Calculated properties

Task: estimate the r2SCAN result for an O atom (bonded to 3 In and 1 Zn; 3.00 Å from the defect) at an O vacancy (charge +2; the missing O was bonded to 1 In, 1 Ga and 1 Zn; nearest metals Zn at 2.1 Å, In at 2.5 Å, Ga at 3.0 Å, Ga at 3.1 Å and Ga at 3.5 Å) in amorphous InGaZnO4 (cooled at 270 K/ps) (remark: such values missed their lab check; a learned potential made the glass).
Answer: NQCC C_Q for ¹⁷O 2.07 MHz and EFG asymmetry parameter η 0.65